tetragonal PbBi2Ta2O9: theory against experiment

Lattice constant c: calculated: r2SCAN meta-GGA 24.78 Å | measured: 25.4 Å (tetragonal)